Formula	Space group	System	Theory	Remark	Result
FeSi-type AlPd	-	Ga-on-Al substitution (Ga_Al), 1/16 substitution	DFT (LDA)	doubtful: it includes the strain energy of another functional's geometry	substitution energy 0.53 eV
Tl2MnBr6	Fm-3m	-	PBEsol+DMFT	-	calculated band gap 1.09 eV